orthorhombic Au3Sn2 [Fdd2, no. 43] | DFT-r2SCAN | density of states within about 0.2 eV of the Fermi level: 0.281 states/eV per atom
tetragonal LaIrAl3 [I4mm, no. 107], (100) slab, film 10.7 angstroms in thickness | LDA (VWN) | density of states within about 0.2 eV of the Fermi level: 0.737 states/eV per atom